DFT results

crystal  space group  case  theory  result
Ti₈Nb₂CrSb₅  No. 5  Sn_Sb (next to 2 Nb and 8 Ti), 1 in 10  HSE12  density of states within about 0.4 eV of the Fermi level 0.501 states/eV per atom
CrFe₂AlB₄  No. 47  Zn_Al, 1 in 4  PBEsol  density of states within about 0.4 eV of the Fermi level 0.484 states/eV per atom; spin polarisation near the Fermi level -7.26 %; net spin moment of the cell 9.758 μB; largest spin moment on one atom 1.141 μB
SrAg₂Al₃  No. 191  -  LDA  density of states within about 0.4 eV of the Fermi level 0.291 states/eV per atom
Fe₂Co₅  No. 12  -  SOGGA  density of states within about 0.4 eV of the Fermi level 1.311 states/eV per atom; spin polarisation near the Fermi level -28.34 %; largest spin moment on one atom 1.883 μB
MgY₃Sc₃Se₈  No. 166  neutral Sc_Se (5-fold site), 30-atom cell  r²SCAN+SOC  density of states within about 0.4 eV of the Fermi level 0.460 states/eV per atom
La₄Ni₃Pb₄  No. 146  -  PBEsol  density of states within about 0.4 eV of the Fermi level 0.785 states/eV per atom
W  Pm-3n  Pt substituting for W (12-fold site), 1 in 32  r²SCAN+SOC  density of states within about 0.4 eV of the Fermi level 0.433 states/eV per atom
Sc4AgCu2Zn  R-3m  Cd substituting for Cu, 1 in 8  BEEF-vdW  density of states within about 0.4 eV of the Fermi level 0.953 states/eV per atom
RhPd₈  No. 139  neutral V_Pd (next to 11 Pd and 1 Rh), 27-atom cell  PBEsol  density of states within about 0.4 eV of the Fermi level 1.719 states/eV per atom
Y₇Co₂Te₂  No. 44  P_Te (8-fold site), 1 in 6  HSE06  density of states within about 0.4 eV of the Fermi level 0.635 states/eV per atom
D019 Ni₃In  -  Au_Ni, 1 in 18  r2SCAN  density of states within about 0.4 eV of the Fermi level 0.832 states/eV per atom; largest spin moment on one atom 0.382 μB
YSc₂ZrSb₂  No. 107  neutral V_Zr, 30-atom cell  HSE06  density of states within about 0.4 eV of the Fermi level 0.697 states/eV per atom